DFT results

According to r2SCAN+rVV10, the Ca$_{2}$HfO$_{4}$ member of the Ruddlesden-Popper homologous series (stress-free, space group Pbca) (remark: not checked against measurements) has an avg. bond distance for Ca of 2.355 Å, a length of the shortest bond to any calcium atom of 2.243 Å, a Ca-site ECoN of 5.2, a maximum displacement d$_{max}$ of Ca from its ideal site of 0.36 Å, an avg. bond distance for Hf of 2.085 Å and a length of the shortest bond to any hafnium atom of 2.071 Å.
According to r2SCAN+rVV10, (Y, Al) co-substituted perovskite CaTiO$_{3}$ (3 Y on Ca sites and 3 Al on Ti sites per 8 formula units) (single stress-free SQS cell, P1) (remark: not checked against measurements) has an avg. bond distance for Ca of 2.455 Å, a length of the shortest bond to any calcium atom of 2.297 Å, a Ca-site ECoN of 7.7, a maximum displacement d$_{max}$ of Ca from its ideal site of 0.30 Å, an avg. bond distance for Y of 2.381 Å and a length of the shortest bond to any yttrium atom of 2.273 Å.
At the r2SCAN+rVV10 level, CaHfO$_{3}$ (perovskite) ((001) film, +3% epitaxial strain, P21/m structure) (remark: not checked against measurements) shows an avg. bond distance for Ca of 2.489 Å, a length of the shortest bond to any calcium atom of 2.360 Å, a Ca-site ECoN of 6.4, a maximum displacement d$_{max}$ of Ca from its ideal site of 0.29 Å, an avg. bond distance for Hf of 2.100 Å and a length of the shortest bond to any hafnium atom of 2.054 Å.
At the r2SCAN+rVV10 level, perovskite CaZrO3 ((110) film at 0% biaxial strain, space group P-1) (remark: not checked against measurements) shows an avg. bond distance for Ca of 2.436 Å, a length of the shortest bond to any calcium atom of 2.324 Å, a Ca-site ECoN of 6.2, a maximum displacement d$_{max}$ of Ca from its ideal site of 0.29 Å, an avg. bond distance for Zr of 2.097 Å and a length of the shortest bond to any zirconium atom of 2.090 Å.
According to r2SCAN+rVV10, the Ca$_{3}$Hf$_{2}$O$_{7}$ member of the Ruddlesden-Popper homologous series ((001) film at 0% biaxial strain, space group Cmc21) (remark: not checked against measurements) has an avg. bond distance for Ca of 2.387 Å, a length of the shortest bond to any calcium atom of 2.246 Å, a Ca-site ECoN of 5.6, a maximum displacement d$_{max}$ of Ca from its ideal site of 0.38 Å, an avg. bond distance for Hf of 2.080 Å and a length of the shortest bond to any hafnium atom of 2.059 Å.